MgLa6Si2 (Immm, no. 71) by DFT-r2SCAN -> plasma frequency 1.51 eV, rms Fermi velocity 1.90 ×10⁵ m/s, resistivity times mean free path 45.7 ×10⁻¹⁶ Ω m², lowest plasma frequency 1.32 eV, highest plasma frequency 1.78 eV, resistivity times mean free path along best axis 36.5 ×10⁻¹⁶ Ω m²
CuIrMg2 (Fm-3m, no. 225) by DFT-r2SCAN -> plasma frequency 6.33 eV, rms Fermi velocity 8.20 ×10⁵ m/s, resistivity times mean free path 10.7 ×10⁻¹⁶ Ω m²